Calculated properties

DFT (PBE) predicts that BaCaF2Cl2 (No. 74) (remark: doubtful) has a hole mass (harmonic mean over directions) of 1.594 m_e.